First-principles data

## CsNaRuCl6 in C2
r²SCAN+rVV10 results
hole mass (along a): 3.5 m_e
hole mass (normal to the ab plane): 22 m_e

## Li₄CrNbTe₂O₁₂ in P1
DFT (r2SCAN) results
hole mass (at 11° from [1−10]): 2.8 m_e
hole mass (at 6° from [110]): 3.8 m_e
hole mass (at 7° from the normal to the ab plane): 20 m_e

## C₆H₁₅Cl₃N₃P₃ in P-1
r²SCAN+rVV10 results
hole mass (at 5° from a): 0.81 m_e
hole mass (at 5° from [01−1]): 8.8 m_e

## Cu2HgSiTe2Se2 in Fmm2
r²SCAN+rVV10 results
hole mass (along a): 0.47 m_e
hole mass (along c): 0.73 m_e
hole mass (along b): 1.7 m_e

## ZnMnIn₄S₈ in Cm
r²SCAN+rVV10 results
hole mass (along b): 0.77 m_e
hole mass (along c): 10 m_e

## Y₂MgIrO₆ in R3
DFT (r2SCAN) results
hole mass (in the ab plane): 4.6 m_e
hole mass (along c): 3.0 m_e

## KCuRhBr6 in C2
r²SCAN+rVV10 results
hole mass (at 8° from [10−1]): 5.0 m_e
hole mass (along b): 7.3 m_e
hole mass (at 2° from [101]): 11 m_e

## CoI₂·2H₂O in P-1
r²SCAN+U+rVV10 results
hole mass (along a): 0.30 m_e

## Sr₃(PO₄)₂ in P2₁/c
DFT (r2SCAN) results
hole mass (at 6° from a): 6.5 m_e
hole mass (at 6° from the normal to the ab plane): 21 m_e
hole mass (along b): 31 m_e

## C₁₄H₁₂BrNO₄ in C2
r²SCAN+rVV10 results
hole mass (along c): 14 m_e

## CdGa₂Te₂Se₂ in C2
r²SCAN+rVV10 results
hole mass (at 6° from a): 0.17 m_e
hole mass (along b): 0.75 m_e
hole mass (at 6° from the normal to the ab plane): 2.8 m_e

## Co(OH)F in R3m
r²SCAN+U+rVV10 results
hole mass (in the ab plane): 3.4 m_e

## RbCoAsO4 in R-3
r²SCAN+U results
hole mass (in the ab plane): 7.8 m_e

## MgBr2 in P-3m1
r²SCAN+rVV10 results
hole mass (in the ab plane): 4.2 m_e
hole mass (along c): 0.52 m_e

## NaB₃H₈ in Pmn2₁
r²SCAN+rVV10 results
hole mass (along b): 1.8 m_e
hole mass (along a): 3.1 m_e
hole mass (along c): 3.3 m_e

## Sr₃NiPtO₆ in R-3c
r²SCAN+U results
hole mass (in the ab plane): 4.1 m_e
hole mass (along c): 1.2 m_e

## CsPuGeS3 in P21/m
r²SCAN+rVV10 results
hole mass (along b): 5.2 m_e
hole mass (along [101]): 49 m_e

## TbAgCr₂O₈ in I-4m2
DFT (r2SCAN) results
hole mass (in the ab plane): 3.7 m_e
hole mass (along c): 4.1 m_e

## Na₅ClF₄ in C2/m
DFT (r2SCAN) results
hole mass (along b): 0.48 m_e

## PdTiO₄ in I4₁md
DFT (r2SCAN) results
hole mass (in the ab plane): 2.0 m_e
hole mass (along c): 2.3 m_e

## Rb₂TbHoTe₄ in P2/m
r²SCAN+rVV10 results
hole mass (along b): 0.37 m_e
hole mass (along a): 0.37 m_e
hole mass (normal to the ab plane): 2.5 m_e

## Ag₂HgGeTe₃Se in Cm
r²SCAN+rVV10 results
hole mass (along b): 0.18 m_e
hole mass (at 5° from the normal to the ab plane): 0.47 m_e
hole mass (at 5° from a): 1.6 m_e

## orthorhombic Ga₂Se₃
r²SCAN+rVV10 results
hole mass (along a): 0.34 m_e
hole mass (along c): 2.0 m_e
hole mass (along b): 4.0 m_e

## Rb₂Li₂RhO₄ in C2/m
DFT (r2SCAN) results
hole mass (at 3° from a): 2.1 m_e
hole mass (along b): 2.7 m_e
hole mass (at 3° from the normal to the ab plane): 29 m_e

## Na₂SrCl₄ in Cmcm
r²SCAN+rVV10 results
hole mass (along c): 1.4 m_e
hole mass (along b): 3.8 m_e
hole mass (along a): 5.3 m_e

## Rb₂U₃IrO₁₂ in R-3m
DFT (r2SCAN) results
hole mass (in the ab plane): 2.1 m_e
hole mass (along c): 2.5 m_e

## CaHg₂Cl₆ in P-1
r²SCAN+rVV10 results
hole mass (at 9° from [1−10]): 0.77 m_e
hole mass (at 20° from [111]): 2.9 m_e
hole mass (at 6° from [11−1]): 6.3 m_e

## LaCe₂I₆ in P-1
r²SCAN+rVV10 results
hole mass (at 6° from [011]): 1.4 m_e
hole mass (at 6° from the normal to the bc plane): 3.3 m_e

## SrCaCuO₃ in C2/m
DFT (r2SCAN) results
hole mass (along b): 0.29 m_e
hole mass (at 6° from a): 6.4 m_e

## Ba₂Sb₃ in P2₁/c
r²SCAN+rVV10 results
hole mass (along c): 0.39 m_e
hole mass (along b): 0.83 m_e
hole mass (along a): 0.97 m_e

## K₄Tc₂OCl₁₀ in I4/mmm
r²SCAN+rVV10 results
hole mass (in the ab plane): 7.6 m_e
hole mass (along c): 2.6 m_e

## CuSO₄·H₂O in P-1
DFT (r2SCAN) results
hole mass (at 14° from [101]): 12 m_e
hole mass (at 23° from the normal to the ac plane): 35 m_e
hole mass (at 23° from [1−1−1]): 43 m_e